We ran r2SCAN+rVV10 on a P4mm BaTiO3(001) slab between two SrO-terminated SrRuO3(001) electrodes held at the same potential (17 cation planes thick, ending in TiO2, cubic perovskite SrRuO3 strained to fit the film, abrupt single-domain model, with Al in place of all the outermost cations at its top interface, polarized toward the top interface, at the interface that the polarization points away from) (remark: not checked against measurements) and found that its density of atomic contacts across the interface between film-side Ti and electrode-side Sr is 25.4 per nm², its min. contact length (film Ti to electrode Sr) is 3.40 Å, its average length of interfacial contacts between Ti atoms of the film and Sr atoms of the electrode is 3.40 Å, its density of atomic contacts across the interface between film-side Ba and electrode-side Sr is 6.4 per nm², its min. contact length (film Ba to electrode Sr) is 3.91 Å and its average length of interfacial contacts between Ba atoms of the film and Sr atoms of the electrode is 3.91 Å.
We ran r2SCAN+rVV10 on a shorted capacitor of tetragonal (P4mm) PbTiO3 (001) between SrO-ended SrRuO3(001) electrodes (25 cation planes thick, ending in TiO2, cubic perovskite SrRuO3 strained to fit the film, abrupt single-domain model, at the interface that the polarization points away from) (remark: not checked against measurements) and found that its density of atomic contacts across the interface between film-side Ti and electrode-side Sr is 26.6 per nm², its min. contact length (film Ti to electrode Sr) is 3.36 Å, its average length of interfacial contacts between Ti atoms of the film and Sr atoms of the electrode is 3.36 Å, its density of atomic contacts across the interface between film-side Pb and electrode-side Sr is 6.6 per nm², its min. contact length (film Pb to electrode Sr) is 4.04 Å and its average length of interfacial contacts between Pb atoms of the film and Sr atoms of the electrode is 4.04 Å.
When a P4mm BaTiO3(001) slab between two SrO-terminated SrVO3(001) electrodes held at the same potential (17 cation planes thick, ending in TiO2, cubic perovskite SrVO3 strained to fit the film, abrupt single-domain model, at the interface that the polarization points away from) is calculated with r2SCAN+rVV10 (remark: not checked against measurements), the density of atomic contacts across the interface between film-side Ti and electrode-side Sr is 25.4 per nm², the min. contact length (film Ti to electrode Sr) is 3.42 Å, the average length of interfacial contacts between Ti atoms of the film and Sr atoms of the electrode is 3.42 Å, the density of atomic contacts across the interface between film-side Ba and electrode-side Sr is 6.4 per nm², the min. contact length (film Ba to electrode Sr) is 3.92 Å and the average length of interfacial contacts between Ba atoms of the film and Sr atoms of the electrode is 3.92 Å.
We ran r2SCAN+rVV10 on a P4mm PbTiO3(001) slab between two SrO-terminated SrNbO3(001) electrodes held at the same potential (17 cation planes thick, ending in TiO2, cubic perovskite SrNbO3 strained to fit the film, abrupt single-domain model, at the interface that the polarization points toward) (remark: not checked against measurements) and found that its density of atomic contacts across the interface between film-side Ti and electrode-side Sr is 26.6 per nm², its min. contact length (film Ti to electrode Sr) is 3.31 Å, its average length of interfacial contacts between Ti atoms of the film and Sr atoms of the electrode is 3.31 Å, its density of atomic contacts across the interface between film-side Pb and electrode-side Sr is 6.6 per nm², its min. contact length (film Pb to electrode Sr) is 3.80 Å and its average length of interfacial contacts between Pb atoms of the film and Sr atoms of the electrode is 3.80 Å.